Computed values

Formula, Space group, System, Functional, Remark, Result
(211) cubic LaCrO₃ surface, -, "terminated by half a layer of O, with LaCrO beneath", r2SCAN+U, -, E − E_VBM of occupied surface states 0.33 eV; onset of empty surface states below the bulk CB edge 0.34 eV; scalar surface stress ½ Tr f (positive if tensile) 0.0 N/m
Ca0.5Y0.5VO3, Pnma, random alloy, r2SCAN+U, -, site-averaged size of the atomic-sphere spin moment on vanadium 1.16 Bohr magnetons
MgZn2Te3, Cc, "Zn on Te's site, site 4a at 0.37 0.24 0.63", r2SCAN+rVV10 with HSE06 band edges, -, (−1/−2) thermodynamic transition level above the valence band edge 2.05 eV; (−1/−2) thermodynamic transition level below the conduction band edge 0.54 eV
(100) MoSb₂O₆ surface, P1̄, "Sb-terminated, with O and O beneath, from the bulk band edges", DFT-HSE06, -, CBM depth below vacuum 3.9 eV
(001) Ba₈NiPdAu₂ surface, P2/m, "terminated by half a layer of Au, with 2 Ba beneath", DFT-r2SCAN, -, surface formation energy 0.5 J/m^2
HfSnSe₄, C2/m, -, r2SCAN+rVV10, -, exfoliation energy per unit area 16.7 meV/Å^2; per-atom exfoliation energy 70 meV per atom; exfoliation energy relative to a lower-energy bulk stacking 17.5 meV/Å^2; Fermi-level DOS of the isolated layer 0.10 per eV per atom; band overlap energy of an isolated layer 0.05 eV
In₂AlN₃, Cmc2₁, "point defect Si_Al, in equilibrium with the phases into which the crystal would decompose", r2SCAN with HSE06 band edges, "Its formation energy is below zero at every Fermi level, so either the crystal takes up this defect in bulk, or a competing phase that would limit it isn't listed", formation energy for EF in the middle of the band gap -1.14 eV
(101) YAuAl surface, Pnma, "Y₂Au-terminated, with Al beneath", DFT-r2SCAN, -, surface formation energy 1.2 J/m^2
Hf3SiO8, I-42m, "P on Si's site, in the growth that favours it most", r2SCAN with HSE06 band edges, further charges may be stable, formation energy in the +1 charge state with the Fermi level at the valence band maximum -3.49 eV
ZnIn₂SnP₄, I4̄2m, "neutral point defect v_Sn, Sn-rich", DFT-r2SCAN, ends as P on Sn's site beside a vacancy of P, defect formation enthalpy ΔHf 2.5 eV
Mg2HgZnS4, I-42m, "(110) surface, ending in HgZnS2 over S, from the bulk band edges", DFT-HSE06, -, CBM depth below vacuum 4.3 eV
AlTaO₄, I4₁md, "point defect v_O, site 8b at 0 0.2 0.25, in the growth that favours it most", r2SCAN with HSE06 band edges, further charges may be stable, formation energy for EF in the middle of the band gap -0.17 eV